DFT results

Y2ScInO (space group No. 123) by DFT (LDA) → ΔH_f -1.71 eV atom⁻¹
Ag2ZnGeTe4 (space group No. 82) by PET-OMAD-S (machine-learned potential) → ΔH_f -0.11 eV atom⁻¹
Ba3B2Ti3O12 (space group No. 189) by SevenNet-0 (machine-learned potential) → ΔH_f -2.99 eV atom⁻¹
K2ScTlI6 (space group No. 146) by PET-OMat-S (machine-learned potential) → ΔH_f -1.34 eV atom⁻¹
Cd4Bi6O13 (space group No. 38) by MS-PBEl (remark: doubtful: it includes the strain energy of another functional's geometry) → ΔH_f -0.98 eV atom⁻¹
PtCu (space group No. 221) by PET-OMat-S (machine-learned potential) → ΔH_f -0.10 eV atom⁻¹
B3GaAlSb5 (space group No. 160) by DFT (r2SCAN) → ΔH_f 0.27 eV atom⁻¹
Sc4HfAg (space group No. 123) by DFT (r2SCAN) → ΔH_f -0.04 eV atom⁻¹
Ti6Zn2C (space group P4/mmm) by PET-MAD-S 1.6 (machine-learned potential) → ΔH_f -0.35 eV atom⁻¹
MgZrSe2 (space group No. 194) by revTPSS (remark: doubtful: it includes the strain energy of another functional's geometry) → ΔH_f -1.35 eV atom⁻¹
Zr2CO (space group P4/mmm) by hybrid DFT (HSE06) → ΔH_f -1.81 eV atom⁻¹
Li3PO4 (space group P-43m) by SevenNet-0 (machine-learned potential) → ΔH_f -2.27 eV atom⁻¹; vs expt.: Li3PO4 (phase not stated): formation enthalpy -2095.8 kJ/mol (298.15 K)
YCdSi (space group No. 189) by DFT (r2SCAN) → ΔH_f -0.50 eV atom⁻¹
Mg3ZnSe2Te2 (space group R3m) by hybrid DFT (HSE06) → ΔH_f -1.10 eV atom⁻¹
HfNb2WO10 (space group No. 99) by DFT-PBEsol → ΔH_f -2.64 eV atom⁻¹
ordered SnS1.5Te0.25Se0.25 (space group No. 8) by HSE06+D3(BJ) → ΔH_f -0.51 eV atom⁻¹